DFT results

crystal; symmetry; system; method; remark; Ga 2p XPS chemical shift relative to the defect-free host [eV]
IGZO; P2/m; Sc substituting for Ga (Sc(Ga)), Ga and Zn ordered in rows, charge 0, atom: Ga with 5 O at 1.87 to 2.18 Å, 3.3 Å from the defect; PBEsol ΔSCF on r2SCAN geometries; such values missed their lab check, which had only other elements; -0.06